Calculated properties

With rev-vdW-DF2, we obtain for a sheet of In2Se4Sn a mean distance to the nearest neighbour of 2.753 Å, a height between the outermost atoms of 10.20 Å, a lattice constant a of 4.021 Å and a mean distance from the In site to its 6 nearest neighbours of 2.835 Å.

With PBE, we obtain for FeNiPdPt (Pmmm, no. 47) (+2.4% (010) biaxial strain, out-of-plane dimension fixed) a mean distance to the nearest neighbour of 2.687 Å, a shortest distance from Pt to its first shell of neighbours of 2.687 Å and a longest distance from Pt to its first shell of neighbours of 2.761 Å.

Calculations on GaNi2Cu (Fm-3m) (on the lattice of TiNi2Cu) with PBEsol yield a mean distance to the nearest neighbour of 2.483 Å and a mean distance from the Ga site to its 8 nearest neighbours of 2.483 Å.

With PBE, we obtain for Se2Si (I-42d, no. 122) (in the unit cell of GeSe2) a mean distance to the nearest neighbour of 2.328 Å and a mean distance from the Si site to its 4 nearest neighbours of 2.328 Å.

Calculations on Ag6BiSbSe6 (R3) (+3% shear strain between [11-20] and [1-100]) with PBE yield a mean distance to the nearest neighbour of 2.618 Å, a shortest distance from Ag to its first shell of neighbours of 2.598 Å and a longest distance from Ag to its first shell of neighbours of 3.328 Å.

Calculations on SnGeC14 (P-4m2) (+1% biaxial strain in the (001) plane, other dimensions held) with PBE yield a mean distance to the nearest neighbour of 1.682 Å, a shortest distance from Sn to its first shell of neighbours of 1.957 Å and a longest distance from Sn to its first shell of neighbours of 1.957 Å.

Calculations on C7Ta4Ti3 (Cm, no. 8) (-3% (001) biaxial strain, out-of-plane dimension fixed) with PBEsol yield a mean distance to the nearest neighbour of 2.110 Å, a shortest distance from C to its first shell of neighbours of 2.077 Å and a longest distance from C to its first shell of neighbours of 2.200 Å.

Calculations on Fe3InO6 (R3, no. 146) (in the unit cell of Fe3GaO6) with PBE yield a mean distance to the nearest neighbour of 1.921 Å and a mean distance from the In site to its 6 nearest neighbours of 2.165 Å.

Calculations on Se6Sn2Ti (C2/m, no. 12) (-1.5% uniaxial deformation along [010], cell otherwise fixed) with PBE+D3(BJ) yield a mean distance to the nearest neighbour of 2.628 Å, a shortest distance from Ti to its first shell of neighbours of 2.573 Å and a longest distance from Ti to its first shell of neighbours of 2.585 Å.

Calculations on Ti2W (Cmmm, no. 65) (in the unit cell of Hf2W) with PBEsol yield a mean distance to the nearest neighbour of 2.805 Å and a mean distance from the Ti site to its 14 nearest neighbours of 3.123 Å.

With PBE, we obtain for Li5O5Ta (C2/m, no. 12) (+1.6% uniaxial deformation along [100], cell otherwise fixed) a mean distance to the nearest neighbour of 1.984 Å, a shortest distance from Ta to its first shell of neighbours of 1.998 Å and a longest distance from Ta to its first shell of neighbours of 2.012 Å.

Calculations on Co2AlPb2 (P-3m1) (+2% biaxial strain in the (0001) plane, other dimensions held) with LDA yield a mean distance to the nearest neighbour of 2.520 Å, a shortest distance from Al to its first shell of neighbours of 2.430 Å and a longest distance from Al to its first shell of neighbours of 2.430 Å.

With PBEsol, we obtain for C7Nb3Ta4 (R3m, no. 160) (+2% (0001) biaxial strain, out-of-plane dimension fixed) a mean distance to the nearest neighbour of 2.247 Å, a shortest distance from Ta to its first shell of neighbours of 2.239 Å and a longest distance from Ta to its first shell of neighbours of 2.256 Å.

Calculations on Sc2Ga2SbN5 (I-4m2) (on the lattice of Sc2Ga2AlN5) with PBEsol yield a mean distance to the nearest neighbour of 1.976 Å and a mean distance from the Sb site to its 4 nearest neighbours of 2.171 Å.

With PBEsol, we obtain for a sheet of SeTeW (biaxial in-plane strain ε = -2%) a mean distance to the nearest neighbour of 2.582 Å, a height between the outermost atoms of 3.549 Å, a shortest distance from W to its first shell of neighbours of 2.525 Å and a longest distance from W to its first shell of neighbours of 2.697 Å.

Calculations on InAl3P2As2 (Pmm2) (+3% biaxial strain in the (010) plane, other dimensions held) with PBEsol yield a mean distance to the nearest neighbour of 2.473 Å, a shortest distance from Al to its first shell of neighbours of 2.437 Å and a longest distance from Al to its first shell of neighbours of 2.515 Å.

Calculations on a sheet of Se4SnZr (in the unit cell of ZrSnS4) with PBEsol yield a mean distance to the nearest neighbour of 2.667 Å, a height between the outermost atoms of 3.310 Å and a mean distance from the Se site to its 3 nearest neighbours of 2.680 Å.

Calculations on L12 AuCu3 (Pm-3m, no. 221) (strained +2.25% in shear between [110] and [001]) with PBEsol yield a mean distance to the nearest neighbour of 2.617 Å, a shortest distance from Cu to its first shell of neighbours of 2.617 Å and a longest distance from Cu to its first shell of neighbours of 2.659 Å.

With LDA, we obtain for FeNa3O4 (Pmn21, no. 31) (+1.6% (001) biaxial strain, out-of-plane dimension fixed) a mean distance to the nearest neighbour of 1.928 Å, a shortest distance from O to its first shell of neighbours of 1.687 Å and a longest distance from O to its first shell of neighbours of 1.737 Å.

With r2SCAN+D3(BJ), we obtain for Mo3S8V (Imm2, no. 44) (strained +4.5% in shear between [100] and [001]) a mean distance to the nearest neighbour of 2.362 Å, a shortest distance from V to its first shell of neighbours of 2.320 Å and a longest distance from V to its first shell of neighbours of 2.360 Å.

Calculations on Cd6SSe2Te3 (P3m1) (on the lattice of Hg6SSe2Te3) with r2SCAN yield a mean distance to the nearest neighbour of 2.706 Å and a mean distance from the Cd site to its 4 nearest neighbours of 2.752 Å.

Calculations on MgPbZn2Te4 (P-4m2) (on the lattice of MgCdZn2Te4) with r2SCAN yield a mean distance to the nearest neighbour of 2.677 Å and a mean distance from the Pb site to its 4 nearest neighbours of 3.047 Å.

Calculations on Sb2Se2Te (R3m, no. 160) (+2% (0001) biaxial strain, out-of-plane dimension fixed) with PBE+D3(BJ) yield a mean distance to the nearest neighbour of 2.933 Å, a shortest distance from Te to its first shell of neighbours of 2.989 Å and a longest distance from Te to its first shell of neighbours of 2.989 Å.

Calculations on S4SnZr (P3m1, no. 156) (strained +1.5% in shear between [1-100] and [0001]) with PBE+D3(BJ) yield a mean distance to the nearest neighbour of 2.565 Å, a shortest distance from Sn to its first shell of neighbours of 2.572 Å and a longest distance from Sn to its first shell of neighbours of 2.579 Å.

With PBEsol, we obtain for wurtzite MgO (P63mc, no. 186) (strained +4.5% in shear between [11-20] and [1-100]) a mean distance to the nearest neighbour of 1.972 Å, a shortest distance from Mg to its first shell of neighbours of 1.972 Å and a longest distance from Mg to its first shell of neighbours of 1.993 Å.

With PBEsol, we obtain for AlIn3P3Sb (R3m, no. 160) (in the unit cell of AlIn3SbAs3) a mean distance to the nearest neighbour of 2.561 Å and a mean distance from the P site to its 4 nearest neighbours of 2.602 Å.

Calculations on a sheet of Bi2Te3 (+1% uniaxial strain along the shortest lattice vector) with PBEsol yield a mean distance to the nearest neighbour of 3.079 Å, a height between the outermost atoms of 7.475 Å, a shortest distance from Te to its first shell of neighbours of 3.041 Å, a longest distance from Te to its first shell of neighbours of 3.232 Å and a transverse strain in the plane of -0.262 %.

Calculations on Cd2Pt (Fm-3m, no. 225) with PBEsol yield a mean distance to the nearest neighbour of 2.746 Å, a lattice constant a of 6.341 Å and a mean distance from the Cd site to its 4 nearest neighbours of 2.746 Å.

Calculations on Cd4Hg4SeTe7 (P3m1, no. 156) (+2.4% (10-10) biaxial strain, out-of-plane dimension fixed) with PBEsol yield a mean distance to the nearest neighbour of 2.805 Å, a shortest distance from Se to its first shell of neighbours of 2.709 Å and a longest distance from Se to its first shell of neighbours of 2.744 Å.

Calculations on C2TaV (R-3m, no. 166) (+1% (0001) biaxial strain, out-of-plane dimension fixed) with PBE yield a mean distance to the nearest neighbour of 2.165 Å, a shortest distance from Ta to its first shell of neighbours of 2.212 Å and a longest distance from Ta to its first shell of neighbours of 2.212 Å.

Calculations on Hf2O8ScTa (I-4, no. 82) (+3% (001) biaxial strain, out-of-plane dimension fixed) with PBEsol yield a mean distance to the nearest neighbour of 2.022 Å, a shortest distance from Sc to its first shell of neighbours of 2.136 Å and a longest distance from Sc to its first shell of neighbours of 2.136 Å.

Calculations on TiSnS2Se2 (Pm) (on the lattice of HfSnS2Se2) with PBE+D3(BJ) yield a mean distance to the nearest neighbour of 2.526 Å and a mean distance from the Ti site to its 6 nearest neighbours of 2.541 Å.